DFT results

Crystal, Symmetry, Functional, Net moment [μB per atom]
Pd3IrTi4, P4/mmm, r2SCAN meta-GGA, 0.00